| crystal | symmetry | method | result |
|---|---|---|---|
| C10H10Cl6N2Os | Ibam | r²SCAN+rVV10 | cohesive energy with spin-orbit coupling 4.63 eV/atom |
| BaPtIrO₆ | P312, #149 | r²SCAN shifted to the HSE06 gap | refractive index at long wavelengths 2.67; electronic permittivity 7.11; refractive index at 589 nm 3.45; birefringence at long wavelengths 0.471; birefringence at 589 nm 2.290; onset of direct absorption at 1 per μm 1.51 eV |
| TeSeF | P1̄, #2 | r²SCAN+rVV10 | elastic constant (C45) -2.2 GPa; elastic constant (C46) -1.0 GPa; elastic constant (C56) -3.7 GPa |
| Ta₂VMo₆ | C2/m, #12 | r2SCAN | bulk modulus 250 GPa |
| PdCuZnIn | F4̄3m, #216 | r2SCAN | mean Bader basin volume (Pd) 18.2 Å³; mean Bader basin volume (Cu) 13.6 Å³; mean Bader basin volume (Zn) 12.9 Å³; mean Bader basin volume (In) 16.1 Å³ |
| CaInSn₂Te₄ | P2/m, #10 | r²SCAN+rVV10 | elastic constant (C46) 12.1 GPa |
| SrAg₂SnBr₆ | R3̄, #148 | r²SCAN+rVV10 | hole mass (in the ab plane) 2.5 m_e; hole mass (along c) 3.4 m_e |
| Fr₂KYF₆ | Fm3̄m, #225 | r²SCAN + spin-orbit coupling | r2SCAN gap with the coupling 7.07 eV |